First-principles data

- orthorhombic VAu$_2$ (space group Cmcm), +1.2% biaxial strain in the (010) plane: PBEsol+DMFT long-time d-shell moment in the paramagnet (maximum over sites) 2.391 Bohr magnetons, instantaneous d-shell moment (maximum over sites) 2.832 Bohr magnetons
- MnPtNi2 (space group P4/mmm): PBEsol+DMFT long-time d-shell moment in the paramagnet (maximum over sites) 3.576 Bohr magnetons, instantaneous d-shell moment (maximum over sites) 3.737 Bohr magnetons
- hexagonal trinickel carbide (Ni$_3$C) (space group P6$_3$22): PBEsol+DMFT long-time d-shell moment in the paramagnet (maximum over sites) 0.071 Bohr magnetons, instantaneous d-shell moment (maximum over sites) 1.054 Bohr magnetons, quasiparticle mass enhancement 1.371
- Rh (space group Fm-3m), -2% biaxial strain in the (110) plane: PBEsol+DMFT long-time d-shell moment in the paramagnet (maximum over sites) 0.114 Bohr magnetons, instantaneous d-shell moment (maximum over sites) 1.320 Bohr magnetons, quasiparticle mass enhancement 1.220
- tetragonal TiNi$_6$Sb (space group P4/mmm): PBEsol+DMFT long-time d-shell moment in the paramagnet (maximum over sites) 0.076 Bohr magnetons, instantaneous d-shell moment (maximum over sites) 1.597 Bohr magnetons, quasiparticle mass enhancement 1.369
- rhombohedral WMo$_2$Co (space group R-3m): PBEsol+DMFT long-time d-shell moment in the paramagnet (maximum over sites) 0.590 Bohr magnetons, instantaneous d-shell moment (maximum over sites) 1.769 Bohr magnetons, quasiparticle mass enhancement 1.507
- orthorhombic MnGe$_2$SeTe$_2$ (space group Immm): PBEsol+DMFT (remark: not the ground state) long-time d-shell moment in the paramagnet (maximum over sites) 4.792 Bohr magnetons, instantaneous d-shell moment (maximum over sites) 4.815 Bohr magnetons
- cubic RhGe$_2$ (space group Fm-3m): PBEsol+DMFT long-time d-shell moment in the paramagnet (maximum over sites) 0.000 Bohr magnetons, instantaneous d-shell moment (maximum over sites) 1.152 Bohr magnetons, quasiparticle mass enhancement 1.023
- cubic Zr$_6$CuSn (space group Pm-3), -1% uniaxial strain along [111]: PBEsol+DMFT long-time d-shell moment in the paramagnet (maximum over sites) 0.000 Bohr magnetons, instantaneous d-shell moment (maximum over sites) 0.444 Bohr magnetons, quasiparticle mass enhancement 1.000
- trigonal W$_2$MoS$_2$Se$_2$Te$_2$ (space group P3m1): PBEsol+DMFT long-time d-shell moment in the paramagnet (maximum over sites) 0.000 Bohr magnetons, instantaneous d-shell moment (maximum over sites) 1.761 Bohr magnetons, quasiparticle mass enhancement 1.012
- MgMnAu2 (space group Fm-3m): PBEsol+DMFT long-time d-shell moment in the paramagnet (maximum over sites) 3.700 Bohr magnetons, instantaneous d-shell moment (maximum over sites) 3.792 Bohr magnetons
- orthorhombic Ni$_2$OCl$_2$ (space group Fddd), on the lattice of Cu2OCl2: PBEsol+DMFT long-time d-shell moment in the paramagnet (maximum over sites) 1.850 Bohr magnetons, instantaneous d-shell moment (maximum over sites) 1.889 Bohr magnetons
- Rb4ZrTiSb4 (space group I222): PBEsol+DMFT long-time d-shell moment in the paramagnet (maximum over sites) 0.081 Bohr magnetons, instantaneous d-shell moment (maximum over sites) 1.576 Bohr magnetons
- trigonal V$_4$S$_5$Se$_2$Te (space group P3m1): PBEsol+DMFT long-time d-shell moment in the paramagnet (maximum over sites) 0.623 Bohr magnetons, instantaneous d-shell moment (maximum over sites) 1.900 Bohr magnetons, quasiparticle mass enhancement 1.564
- tetragonal Ti$_4$NO (space group I4$_1$md): PBEsol+DMFT long-time d-shell moment in the paramagnet (maximum over sites) 0.096 Bohr magnetons, instantaneous d-shell moment (maximum over sites) 1.582 Bohr magnetons, quasiparticle mass enhancement 1.201
- tetragonal LiCa$_2$RuO$_6$ (space group I4/m): PBEsol+DMFT long-time d-shell moment in the paramagnet (maximum over sites) 0.515 Bohr magnetons, instantaneous d-shell moment (maximum over sites) 1.750 Bohr magnetons, quasiparticle mass enhancement 1.347
- tetragonal Pt$_7$Co (space group I4/mmm): PBEsol+DMFT (remark: not the ground state) long-time d-shell moment in the paramagnet (maximum over sites) 1.871 Bohr magnetons, instantaneous d-shell moment (maximum over sites) 1.994 Bohr magnetons
- monoclinic CoRuP$_2$ (space group P2$_1$/m): PBEsol+DMFT long-time d-shell moment in the paramagnet (maximum over sites) 0.088 Bohr magnetons, instantaneous d-shell moment (maximum over sites) 1.425 Bohr magnetons, quasiparticle mass enhancement 1.177
- trigonal NbW$_3$S$_3$Se$_5$ (space group P3m1): PBEsol+DMFT long-time d-shell moment in the paramagnet (maximum over sites) 0.221 Bohr magnetons, instantaneous d-shell moment (maximum over sites) 1.691 Bohr magnetons, quasiparticle mass enhancement 1.119
- SmMn2Sn2 (space group I4/mmm): PBEsol+DMFT long-time d-shell moment in the paramagnet (maximum over sites) 3.374 Bohr magnetons, instantaneous d-shell moment (maximum over sites) 3.550 Bohr magnetons
- tetragonal Sr$_2$TiNbO$_6$ (space group I4/m): PBEsol+DMFT long-time d-shell moment in the paramagnet (maximum over sites) 0.143 Bohr magnetons, instantaneous d-shell moment (maximum over sites) 1.431 Bohr magnetons, quasiparticle mass enhancement 1.239
- tetragonal PdAl$_2$F$_5$ (space group P4/mmm), on the lattice of PdTl2F5: PBEsol+DMFT long-time d-shell moment in the paramagnet (maximum over sites) 1.668 Bohr magnetons, instantaneous d-shell moment (maximum over sites) 1.747 Bohr magnetons
- rhombohedral Sc$_4$CoAu$_2$Ga (space group R-3m): PBEsol+DMFT long-time d-shell moment in the paramagnet (maximum over sites) 0.299 Bohr magnetons, instantaneous d-shell moment (maximum over sites) 1.471 Bohr magnetons, quasiparticle mass enhancement 1.115
- tetragonal Hf$_2$VGe$_2$ (space group P4/mbm): PBEsol+DMFT long-time d-shell moment in the paramagnet (maximum over sites) 0.550 Bohr magnetons, instantaneous d-shell moment (maximum over sites) 1.975 Bohr magnetons, quasiparticle mass enhancement 1.375